DFT results

Compound	Symmetry	System	measured	Method	Remark	Result
ordered Ga0.5Al0.5	Pm	neutral V_Ga (next to 9 Al and 3 Ga), 32 atoms/cell	-	PBEsol	-	average displacement of first-nearest-neighbor atoms away from the defect site -0.068 Å; displacement d_max of the most displaced host atom 0.163 Å
Mo3SeS5	-	sheet	-	SCAN	doubtful	IP 5.92 eV
Ge2Se3Sn4Te3	Pm	-	-	PBEsol	-	lattice constant a 7.319 Å; cell parameter along the b axis 4.229 Å; lattice constant c 10.52 Å
Li2N3NaO6	Imm2	-	-	PBEsol	-	m_e* 3.79 m0
Ge3Si2Sn	I-4m2	(100) facet, 8.1 Å layer with hydrogen surface passivation	-	PBE0@PBE	-	IP 5.05 eV
NiAs-type chromium(II) telluride	-	(10-10) facet, thickness t = 3.6 Å	-	PBE	-	workfunction 4.59 eV
4H-metallic silver	P6_3/mmc	(10-10) facet, thickness t = 4.9 Å	Ag (Fm-3m): mean surface energy 1.1 J/m² (solid-vapour, at the melting point)	PBEsol	-	specific surface energy 1.02 J m⁻²
cubic gallium mononitride	-	(110) facet, thickness t = 11.1 Å	GaN (P63mc): ionisation energy 7.5 eV (p-type; sum of electron affinity and band gap)	PBE	-	IP 5.79 eV
molybdenum mononitride (MoN)	P6_3/mmc	Cr_Mo (site 1 of 2), 1 in every 16 substituted	-	r²SCAN	doubtful: it includes the strain energy of another functional's geometry	ΔE_sub 0.34 eV
AgCl3Li2	Immm	neutral Cl_i, 30 atoms/cell	-	PBEsol	-	displacement d_max of the most displaced host atom 1.159 Å
NaLuS2	R-3m	(11-20) surface, 7.7 Å film	-	PBE	-	calculated lowest direct band-gap energy E_dir 2.528 eV
ordered Sc0.8In0.2N	Immm	(010) facet, thickness t = 9.0 Å	-	PBEsol	-	specific surface energy 1.21 J m⁻²
dibismuth tritelluride (Bi2Te3)	R-3m	free-standing 2D crystal, 2 ML	-	PBE+D3(BJ)	-	cleavage energy E_cl 0.45 J m⁻²
ordered WS1.5Se0.5	Cm	free-standing 2D crystal, thickness 1 layer	-	LDA	-	hole effective mass (harmonic mean over directions) 0.447 m0
Co2Si2Zr	I4/mmm	(100) facet, thickness t = 7.4 Å	-	PBEsol	-	density of electronic states g(E) within roughly 0.2 eV on either side of the Fermi level 1.006 states/eV per atom
SSeSn	C2/m	free-standing 2D crystal, 2 ML	-	PBE0@PBE	-	IP 7.03 eV